When YbAmO₄ (R-3m, No. 166) is calculated with DFT (r2SCAN), the ε_2^inter(0.5 eV) is 11, the ε_2^inter(0.75 eV) is 7.3, the ε_2^inter(1 eV) is 10, the ε_2^inter(1.25 eV) is 5.4, the ε_2^inter(1.5 eV) is 4.4 and the ε_2^inter(2 eV) is 3.7.
We ran DFT (r2SCAN) on SrY2Sn9 (P4/mmm) and found that its ε_2^inter(0.5 eV) is 87, its ε_2^inter(0.75 eV) is 69, its ε_2^inter(1 eV) is 67, its ε_2^inter(1.25 eV) is 48, its ε_2^inter(1.5 eV) is 37 and its ε_2^inter(2 eV) is 21.